{"formula": "HfO2 + 3.12 at.% Mg + 6.25 at.% Ta (cation basis), orthorhombic Pbca, antipolar", "case": "0 GPa, Hf29Ta2MgO64 quasirandom supercell, single configuration", "xc": "r²SCAN+rVV10", "effective coordination number around Ta": 6.7, "mean bond length around Ta [Å]": 2.049, "effective coordination number around Hf": 6.8, "mean bond length around Hf [Å]": 2.131, "effective coordination number around Mg": 6.6, "mean bond length around Mg [Å]": 2.173}